Task: estimate the GGA-PBEsol result for Al₄TeSeS₂ [Pm, no. 6].
Answer: density 3.041 g/cm³, mean distance to the nearest neighbour 2.363 Å, lattice constant a 5.765 Å, lattice constant b 3.789 Å, lattice constant c 9.466 Å and β of the conventional cell 91.04 °

Q: What does GGA-PBEsol give for AlCo₂W [Fm3̄m, no. 225] (spins alternating (001) planes)?
A: The density is 11.06 g/cm³ and the mean distance to the nearest neighbour is 2.532 Å.

Q: What does GGA-PBE give for Co₂Al₂WTi [Pm, no. 6]?
A: The density is 8.315 g/cm³, the mean distance to the nearest neighbour is 2.484 Å, the lattice constant a is 4.785 Å, the lattice constant b is 4.927 Å, the lattice constant c is 6.836 Å and the β of the conventional cell is 90.22 °.

Task: estimate the GGA-PBE result for Ga₂Fe₃V₃C₂ [P4̄m2, no. 115].
Answer: density 6.849 g/cm³, mean distance to the nearest neighbour 2.087 Å, lattice constant a 3.889 Å, lattice constant c 7.754 Å and mean distance from the V site to its 2 nearest neighbours 1.957 Å

Q: What does GGA-PBEsol give for Ga₂ZnS₄ [Ama2, no. 40]?
A: The density is 3.823 g/cm³, the lattice constant a is 7.456 Å, the lattice constant b is 7.449 Å and the lattice constant c is 10.42 Å.
Measurements on Ga2ZnS4 (defect chalcopyrite (uncertain)) find a density of 3.8 g/cm³.

Task: estimate the GGA-PBEsol result for BiPb₂AsO₆ [P4/mmm, no. 123].
Answer: density 9.232 g/cm³, mean distance to the nearest neighbour 2.169 Å, lattice constant a 4.168 Å, lattice constant c 8.225 Å and mean distance from the As site to its 2 nearest neighbours 1.903 Å

Task: estimate the GGA-PBEsol result for HfN [F-43m] (+1% biaxial strain in the (110) plane).
Answer: density 10.89 g/cm³, mean distance to the nearest neighbour 2.117 Å, shortest distance from N to its first shell of neighbours 2.117 Å, longest distance from N to its first shell of neighbours 2.124 Å and strain normal to the (110) plane -0.864 %
In experiments on unstrained HfN (Fm-3m), the density is 14 g/cm³.

Task: estimate the GGA-PBEsol result for FeCr2O4 [Fd-3m] (-1% biaxial strain in the (001) plane).
Answer: density 5.303 g/cm³, mean distance to the nearest neighbour 1.949 Å, shortest distance from Fe to its first shell of neighbours 1.940 Å, longest distance from Fe to its first shell of neighbours 1.940 Å and strain normal to the (001) plane 1.156 %
When unstrained FeCr2O4 (cubic, Fd-3m) is measured, the density is 5 g/cm³ (298 K).

Task: estimate the GGA-PBEsol result for CrNb₄ZrN₆ [P3m1, no. 156].
Answer: density 8.012 g/cm³, mean distance to the nearest neighbour 2.159 Å, lattice constant a 3.096 Å, lattice constant c 14.95 Å and mean distance from the Cr site to its 6 nearest neighbours 2.081 Å

Task: estimate the GGA-PBEsol result for Sn₂Ge₅S₇ [C2/m, no. 12].
Answer: density 4.788 g/cm³, mean distance to the nearest neighbour 2.612 Å, lattice constant a 16.80 Å, lattice constant b 3.852 Å, lattice constant c 9.591 Å and β of the conventional cell 112.8 °

Task: estimate the GGA-PBEsol result for ZnHgSe₂ [P3m1, no. 156].
Answer: density 6.880 g/cm³, mean distance to the nearest neighbour 2.503 Å, lattice constant a 4.145 Å, lattice constant c 6.876 Å and mean distance from the Se site to its 4 nearest neighbours 2.556 Å

Task: estimate the GGA-PBEsol result for TaC [P6₃/mmc, no. 194].
Answer: density 12.44 g/cm³, mean distance to the nearest neighbour 2.124 Å, lattice constant a 3.680 Å, lattice constant c 4.392 Å and shortest distance from Ta to another atom 2.124 Å
In the lab, TaC (cubic, Fm-3m) shows a density of 14.5 g/cm³ (293 K).